Computed values

We ran TASK on a single oxygen vacancy with an added NH unit near the amorphous Al₂O₃/amorphous SiO₂ heterointerface (within non-crystalline Al₂O₃, 1.2 Å from interface no. 1) (remark: one site in one model; one charge is only metastable; the passivant doesn't stay bonded at the defect; an unsure charge correction; the same calculation in HSE06 missed its lab check) and found that its transition level above valence band of amorphous Al2O3 (+4/+3) is -1.06 eV.

When an O vacancy near the interface of orthorhombic Hf₀.₅Zr₀.₅O₂(100) on amorphous Al₂O₃ (distance from interface 1 into o-Hf₀.₅Zr₀.₅O₂: 3.3 Å, site bonded to 1 hafnium and 2 zirconium atoms) is calculated with HSE06 (remark: one site in one model; this method missed its lab check), the transition level above valence band of amorphous Al2O3 (+1/0) is 4.02 eV, the transition level below conduction band of amorphous Al2O3 (+1/0) is 1.42 eV, the transition level above valence band of orthorhombic Hf0.5Zr0.5O2 (0/-2) is 5.18 eV, the transition level below conduction band of orthorhombic Hf0.5Zr0.5O2 (0/-2) is 0.39 eV, the transition level above valence band of amorphous Al2O3 (0/-2) is 4.92 eV and the transition level below conduction band of amorphous Al2O3 (0/-2) is 0.52 eV.

We ran HSE06 on interstitial-type O defect near the boundary of non-crystalline HfO₂ on non-crystalline Al₂O₃ (located 0.1 Å from interface 2 within a-Al₂O₃, at q = 0 bonded to 1 Al + 2 Hf + 1 O, at q = -2 bonded to 1 Al + 2 Hf) (remark: one site in one model; a metastable level; not converged with the cell's size; this method missed its lab check) and found that its transition level above valence band of amorphous Al2O3 (-1/-2) is 1.17 eV and its transition level below conduction band of amorphous Al2O3 (-1/-2) is 4.27 eV.